Calculated properties

| Formula | Case | Functional | Remark | Result |
|---|---|---|---|---|
| bilayer of H-WSTe (S-W-Te from the bottom) in AbA CaC stacking | sites lettered from the bottom, anions in capitals | rev-vdW-DF2 | not checked against measurements; rough, as the gap is nearly or fully closed | electrostatic potential jump from the vacuum below to the vacuum above 2634.0 mV; rigid-layer shear mode frequency 12.6 cm⁻¹; interlayer breathing mode of rigid layers 25.6 cm⁻¹ |
| bilayer of GaSe-type GaInSe2 (Se-Ga-In-Se from the bottom) on ZrSe2 in AbC BccB stacking | sites lettered from the bottom, anions in capitals, strained to a common lattice | rev-vdW-DF2 | not checked against measurements | electrostatic potential jump from the vacuum below to the vacuum above -236.3 mV; rigid-layer shear mode frequency 10.8 cm⁻¹; interlayer breathing mode of rigid layers 27.6 cm⁻¹ |
| bilayer of α-In2Se3-type Al2Te3 (fourfold side down) in AbBcA BaAcB stacking | sites lettered from the bottom, anions in capitals | optB86b-vdW | not checked against measurements; rough, as the gap is nearly or fully closed | electrostatic potential jump from the vacuum below to the vacuum above -2121.4 mV; rigid-layer shear mode frequency 11.9 cm⁻¹; interlayer breathing mode of rigid layers 21.3 cm⁻¹ |
| ZrSSe-on-ZrSe$_{2}$ bilayer, AbC CbA stacked, with the ZrSSe layer ordered Se-Zr-S upward | sites lettered from the bottom, anions in capitals, strained to a common lattice | HSE06-D3(BJ) on r2SCAN+rVV10 geometries | not checked against measurements | electrostatic potential jump from the vacuum below to the vacuum above 87.6 mV |
| AbbA BccB In$_{2}$SSe homobilayer of GaSe-type layers, sequence S-In-In-Se / Se-In-In-S from the bottom up | sites lettered from the bottom, anions in capitals | optB86b-vdW | not checked against measurements | electrostatic potential jump from the vacuum below to the vacuum above -15.3 mV; rigid-layer shear mode frequency 13.4 cm⁻¹; interlayer breathing mode of rigid layers 24.7 cm⁻¹; difference in mean electrostatic potential at the atomic sites (upper layer minus lower) -14.7 mV |
| a bilayer of GaSe-type Ga2SeTe (Se-Ga-Ga-Te from the bottom) midway between AbbA BccB and AbbA CaaC stacking | sites lettered from the bottom, anions in capitals | optB86b-vdW | not checked against measurements | electrostatic potential jump from the vacuum below to the vacuum above 667.1 mV |
| ZnBr$_{2}$ (CdI$_{2}$ type) on ZrSe$_{2}$ as a parallel bilayer in the laterally shifted AbC BcA stacking | sites lettered from the bottom, anions in capitals, strained to a common lattice | optB86b-vdW | not checked against measurements | electrostatic potential jump from the vacuum below to the vacuum above 61.7 mV; rigid-layer shear mode frequency 12.0 cm⁻¹; interlayer breathing mode of rigid layers 29.8 cm⁻¹ |
| bilayer of WSiGeN4 (N-Ge-N-W-N-Si-N from the bottom) on MoSi2N4 in AbBcBbA CbBaBbC stacking | sites lettered from the bottom, anions in capitals, strained to a common lattice | HSE06-D3(BJ) on r2SCAN+rVV10 geometries | not checked against measurements | electrostatic potential jump from the vacuum below to the vacuum above 550.0 mV |
| bilayer of GaSe-type GaInSe2 (Se-In-Ga-Se from the bottom) on SnSe2 in AbC AccA stacking | sites lettered from the bottom, anions in capitals, strained to a common lattice | optB86b-vdW | not checked against measurements | electrostatic potential jump from the vacuum below to the vacuum above 325.8 mV; rigid-layer shear mode frequency 14.5 cm⁻¹; interlayer breathing mode of rigid layers 25.8 cm⁻¹ |
| bilayer of GaSe-type Ga2SeTe (Se-Ga-Ga-Te from the bottom) on ZrSe2 in AbC BccB stacking | sites lettered from the bottom, anions in capitals, strained to a common lattice | HSE06-D3(BJ) on r2SCAN+rVV10 geometries | not checked against measurements | electrostatic potential jump from the vacuum below to the vacuum above 317.9 mV |
| bilayer of ZrSSe (Se-Zr-S from the bottom) on GaSe midway between AbbA BaC and AbbA CbA stacking | sites lettered from the bottom, anions in capitals, strained to a common lattice | HSE06-D3(BJ) on r2SCAN+rVV10 geometries | not checked against measurements | electrostatic potential jump from the vacuum below to the vacuum above 17.6 mV |